DFT results

Mg2Ga4Si5O18 (Cccm)
functional: r²SCAN
E_form: -2.70 eV/atom

iseite (Mn₂Mo₃O₈)
functional: r²SCAN
E_form: -2.10 eV/atom

double perovskite IrLa₂NaO₆
functional: r²SCAN
E_form: -2.51 eV/atom

GeS₃Sc₄ (Cmmm)
functional: r²SCAN
E_form: -1.85 eV/atom

Bi₂SiZn (I4̄2d)
functional: r2SCAN+rVV10
E_form: 0.22 eV/atom

BCo₄Dy (P6/mmm)
functional: r²SCAN
E_form: -0.23 eV/atom

Ba4Zr3O10 (I4/mmm)
functional: r2SCAN+rVV10
E_form: -3.59 eV/atom

Co₂ZnZr₂ (Immm)
functional: r2SCAN+rVV10
E_form: -0.27 eV/atom